Sc₂WC₃ (space group Pbam) was studied in r²SCAN, where its DOS at E_F with SOC equals 0.36 per eV per atom and its E_coh with spin-orbit coupling equals 6.87 eV/atom. Zr₂Rh₃Pt₃ (space group Pmmm) was studied in r²SCAN, where its DOS at E_F with SOC equals 0.71 per eV per atom and its E_coh with spin-orbit coupling equals 6.26 eV/atom. Co3Au2Ga8 (space group Cmmm) was studied in r²SCAN, where its DOS at E_F with SOC equals 0.34 per eV per atom. SrPtP (space group P6̄m2) was studied in r²SCAN, where its DOS at E_F with SOC equals 0.44 per eV per atom. Within r2SCAN+rVV10, Ti₂SbTe₂ (space group R3̄m) is found to have a DOS at E_F with SOC of 0.62 per eV per atom. Within r²SCAN, Zr3Sn4Sb2 (space group C2) is found to have a DOS at E_F with SOC of 0.33 per eV per atom. Sr₂RhAuN (space group P4/mmm) was studied in r²SCAN, where its DOS at E_F with SOC equals 0.39 per eV per atom. Within r²SCAN, Mg₄IrPd₂ (space group R3̄m) is found to have a DOS at E_F with SOC of 0.31 per eV per atom. Hf₃Rh₂Ir (space group P3̄m1) was studied in r²SCAN, where its DOS at E_F with SOC equals 0.80 per eV per atom and its E_coh with spin-orbit coupling equals 6.76 eV/atom. Within r²SCAN, Ni₈RuTe₈ (space group Fm3̄m) is found to have a DOS at E_F with SOC of 0.69 per eV per atom. HfZrTiIr (space group Imm2) was studied in r²SCAN, where its DOS at E_F with SOC equals 0.75 per eV per atom and its E_coh with spin-orbit coupling equals 6.21 eV/atom. Within r²SCAN, Nb₂NiPt₉ (space group P4/mmm) is found to have a DOS at E_F with SOC of 0.49 per eV per atom and an E_coh with spin-orbit coupling of 5.80 eV/atom. Within r²SCAN, Hf₃TiPt₂N (space group Immm) is found to have a DOS at E_F with SOC of 0.40 per eV per atom and an E_coh with spin-orbit coupling of 6.64 eV/atom. Hf2Pd4In3 (space group P-3m1) was studied in r²SCAN, where its DOS at E_F with SOC equals 0.50 per eV per atom. RhRuTe₆ (space group P1̄) was studied in r2SCAN+rVV10, where its DOS at E_F with SOC equals 0.49 per eV per atom. BiNiIn₂O₆ (space group R3) was studied in r2SCAN+U, where its DOS at E_F with SOC equals 0.16 per eV per atom.